Simulation summary

According to r2SCAN+rVV10, Al₃SbI₆ [Cm] has a shear elastic modulus of 9 GPa and an E of 23 GPa.

According to r2SCAN+rVV10, Cu₁₉Li₈Na₂ [P3̄m1] has a crystal density of 5.32 g/cm³, an energy relative to competing phases of 54 meV per atom, an atomization energy per atom of 3.18 eV/atom and an electronic density of states at the Fermi level N(EF) of 0.31 per eV per atom.

According to r²SCAN, Al₂Zn₂Cu₆HfSi₂ [Immm] has a crystal density of 7.70 g/cm³, an energy relative to competing phases of 114 meV per atom, an atomization energy per atom of 3.95 eV/atom and an electronic density of states at the Fermi level N(EF) of 0.29 per eV per atom.

At the r²SCAN level, GeSi9 [I-4] shows a magnetic moment of 0.0 μB per atom.